First-principles data

According to r2SCAN on HSE06 geometries, a complex of N on the P site and Si on the Ga site in 3C-gallium(III) phosphide (charge 0, spin 1/2, about Cs symmetry, nucleus: Ga with 1 N at 2.14 Å and 3 P at 2.39 to 2.40 Å, 3.32 Å from the atom with the most spin, mean of 2 alike) (remark: probably depends on the cell's size; the isotropic part lacks core polarization; in a test radical the isotropic part was over 25% off the all-electron value) has an isotropic ⁶⁹Ga hyperfine coupling a of 520 MHz and an axial ⁶⁹Ga hyperfine coupling b (A∥ = a + 2b) of 9.34 MHz.
According to hybrid DFT (HSE06), an O vacancy in zircon (ZrSiO$_{4}$) (net magnetization 1 μB (q = +1), 0 μB (q = 0)) (remark: one charge is never the lowest (negative U)) has a mass-weighted displacement ΔQ between the charge states (+1/0) of 2.55 amu^½ Å and a largest displacement of an atom between the charge states (+1/0) of 0.25 Å.
According to DFT (PBEsol), the band of the symmetric N-H stretch of weakly hydrogen-bonded NH2 bonded to Si (one mode per cell) at the reacting site after the step N-H* + Hf(NMe2)4 → N-Hf(NMe2)3* + HNMe2 on β-Si$_{3}$N$_{4}$(0001) with NH$_{2}$ and NH coverages of 6.0 and 6.0 nm⁻² (computational cell 1.5 nm² in area) (remark: the product may have lower forms) has a mean length of the stretching bonds of 1.022 Å.
According to r2SCAN-D4/SMD//B3LYP-D4, the oxidation by aqueous H$_{2}$O$_{2}$ plus NH$_{3}$ of the Si-Si back bond of SiF-Si at a corner of an H-capped Si10 cluster ((111) model) (3 extra explicit H2O, preassociated etchant at 1 mol/L, multistep oxidation) (remark: this method missed its lab check; the change with temperature is unreliable) has a log10 of the Eyring rate per bond in s⁻¹ (80 °C, 1 mol/L of preassociated etchant) of 6.3.
At the r2SCAN with HSE06 band edges level, Hf on Al's site in Al8SbAs7 (F-43m) (an ordered alloy, on the 16e site with 4 As neighbours at a mean 2.48 Å, in the growth that favours it most, with chemical potentials relative to the elements of -1.23 eV for Hf and -0.18 eV for Al) (remark: not checked against measurements) shows a formation energy with Fermi level at valence band top (charge +1) of 0.88 eV, a formation energy with Fermi level at valence band top (charge -1) of 4.36 eV and a formation energy with Fermi level in mid gap of 1.70 eV.
According to DFT (r2SCAN), polar Pca2₁ Hf$_{0.5}$Zr$_{0.5}$O$_{2}$ with cation-site fractions of 3.12% Sr and 6.25% Ta (zero stress, single Zr$_{15}$Hf$_{14}$Ta$_{2}$SrO$_{64}$ SQS, homogeneous polarization switching via the tetragonal phase) (remark: the same calculation in r2SCAN+rVV10 missed its lab check; real films switch at far lower fields) has an intrinsic coercive field from the path's steepest slope (forward) of 11.5 MV/cm and an intrinsic coercive field from the path's steepest slope (backward) of 12.0 MV/cm.
At the DFT (r2SCAN) level, vacancy-mediated migration of Sb in Mo$_{3}$Al (Pm-3n) (from substitutional Sb on the Mo sublattice plus an Mo vacancy, the most stable pair having Sb on an Al site) shows a Bader charge of Sb (at the transition state) of -0.67 e, a magnetic moment of Sb (at the transition state) of 0 μB, a relaxation volume (at the transition state) of 5.9 Å³, a shortest Sb-Mo distance (at the transition state) of 2.58 Å and a shortest Sb-Al distance (at the transition state) of 3.11 Å.
At the hybrid DFT (HSE06) level, As on Si's site next to Mg on Si's site in 4H-SiC (P63mc) (4H polytype, charge 0, spin 1/2, on the quasi-cubic site of Si and the quasi-cubic site of Si, about C1 symmetry, nucleus: C with 3 Si at 1.85 to 1.87 Å and 1 Mg at 2.17 Å, with the most spin) shows an isotropic ¹³C hyperfine coupling a of 47.9 MHz, an axial ¹³C hyperfine coupling b (A∥ = a + 2b) of 52.9 MHz, a net spin on the atom (in its Voronoi cell) of 0.565 electrons, a net s spin on the atom (in its PAW sphere) of 0.017 electrons and a net p spin on the atom (in its PAW sphere) of 0.298 electrons.
At the ωB97M-V/C-PCM//B3LYP-D4 level, the aqueous cleavage of the Si-O bond of Si-OH at a corner of the cage Si4O6, whose other corners bear H (a cluster model of SiO2) by F⁻ (microsolvated by 3 extra waters, 1 mol/L etchant, associative route, not the most favorable path found) (remark: this method missed its lab check) shows a Gibbs energy barrier at 25 °C (largest rise from the reactants or any minimum reached first) of 117.3 kJ/mol.
According to optB88-vdW//rev-vdW-DF2, Ir(EtCp)(CO)2 adsorbed on Ir(111) precovered with 5.6 CO per nm² (slab area 1.61 × 10⁻¹⁴ cm² per cell) (remark: the same calculation in rev-vdW-DF2 missed its lab check on clean surfaces; an adsorbate's ring lies on the surface, and has nearly left its metal; it binds differently on the clean surface) has a change in adsorption energy from the clean surface (positive if weaker) of 0.87 eV.
According to PBEsol on r2SCAN geometries, bismuth impurity atoms dissolved in molybdenum disilicide (I4/mmm) (element-rich limits at μ$_{i}$ = μ$_{i}$(pure element) or where a vacancy formation energy reaches zero, other compounds neglected) (remark: the same calculation in r2SCAN missed its lab check; may not be converged with the cell's size; this route is in doubt) has an equilibrium activation energy of diffusion by Si vacancies, from its most stable site (Mo-rich) of 1.65 eV and an equilibrium activation energy of diffusion by Si vacancies, from its most stable site (Si-rich) of 2.55 eV.
According to r2SCAN+rVV10, a surface O atom (bonded to 3 La, and to Zr of the adsorbate; 0.1 Å below the adsorbate-free surface's top heavy atom) beside the adsorbed product of the step O-H* + O-Zr(C5H5)(NMe2)2* → (O)2Zr(C5H5)(NMe2)* + HNMe2 (earlier: ZrCp(NMe2)3 binds at O-H and loses NMe2 as HNMe2) on (0001) face of hexagonal-phase La$_{2}$O$_{3}$ after hydroxylation, with OH at an areal density of 10.0 nm⁻² (θ = 0.83 nm⁻²) (remark: one of several forms of this termination; the surface is metastable, as it has a lower form; the product may have lower forms) has a shortest bond length O-La of 2.55 Å, a longest bond length O-La of 3.12 Å and a bond length O-Zr (to the adsorbate) of 1.94 Å.